{"formula": "ZrNiRhSi₂", "sg": "I-4m2, No. 119", "xc": "r2SCAN meta-GGA", "Zr 4d partial density of states at the Fermi level per eV per Zr atom": 0.78, "Ni 3d partial density of states at the Fermi level per eV per Ni atom": 0.60, "Rh 4d partial density of states at the Fermi level per eV per Rh atom": 0.48, "Si 3p partial density of states at the Fermi level per eV per Si atom": 0.20}
{"formula": "Y₇AgS₅", "sg": "Cmcm, No. 63", "xc": "r2SCAN meta-GGA", "Ag 4d partial density of states at the Fermi level per eV per Ag atom": 0.083, "Y 4d partial density of states at the Fermi level per eV per Y atom": 0.79, "S 3p partial density of states at the Fermi level per eV per S atom": 0.074}
{"formula": "Sc3Pt3CuGe2", "sg": "P-62m", "xc": "r2SCAN meta-GGA", "Sc 3d partial density of states at the Fermi level per eV per Sc atom": 0.53, "Pt 5d partial density of states at the Fermi level per eV per Pt atom": 0.33, "Cu 3d partial density of states at the Fermi level per eV per Cu atom": 0.15, "Ge 4s partial density of states at the Fermi level per eV per Ge atom": 0.031, "Ge 4p partial density of states at the Fermi level per eV per Ge atom": 0.19}
{"formula": "Ra₂SrRuO₆", "sg": "Fm-3m, No. 225", "xc": "r2SCAN meta-GGA", "Ra 6d partial density of states at the Fermi level per eV per Ra atom": 0.11, "Sr 4d partial density of states at the Fermi level per eV per Sr atom": 0.087, "Ru 4d partial density of states at the Fermi level per eV per Ru atom": 2.21, "O 2p partial density of states at the Fermi level per eV per O atom": 0.48}
{"formula": "Y₃Zn₂", "sg": "P4/mmm, No. 123", "xc": "r2SCAN meta-GGA", "Y 4d partial density of states at the Fermi level per eV per Y atom": 1.30, "Zn 3d partial density of states at the Fermi level per eV per Zn atom": 0.022}
{"formula": "CoCrN₂", "sg": "R3m, No. 160", "xc": "r2SCAN meta-GGA", "Co 3d partial density of states at the Fermi level per eV per Co atom": 0.67, "Cr 3d partial density of states at the Fermi level per eV per Cr atom": 0.50, "N 2p partial density of states at the Fermi level per eV per N atom": 0.23}
{"formula": "VMnFe₄Si₂", "sg": "R-3m, No. 166", "xc": "r2SCAN meta-GGA", "V 3d partial density of states at the Fermi level per eV per V atom": 0.18, "Mn 3d partial density of states at the Fermi level per eV per Mn atom": 0.37, "Fe 3d partial density of states at the Fermi level per eV per Fe atom": 0.47, "Si 3p partial density of states at the Fermi level per eV per Si atom": 0.046}
{"formula": "Hf₂RhAs", "sg": "P2₁/m, No. 11", "xc": "r2SCAN meta-GGA", "Hf 5d partial density of states at the Fermi level per eV per Hf atom": 0.80, "Rh 4d partial density of states at the Fermi level per eV per Rh atom": 0.28, "As 4s partial density of states at the Fermi level per eV per As atom": 0.014, "As 4p partial density of states at the Fermi level per eV per As atom": 0.13}